Computed values

We ran GGA-PBEsol on MgZn3Se3Te (R3m) and found that its cell volume per atom is 24.7 Å^3/atom.
We ran HISS+SOC on W4GaGe (P4/mmm) and found that its mean density of states in a window of roughly ±0.2 eV centred on EF is 0.576 states/eV per atom.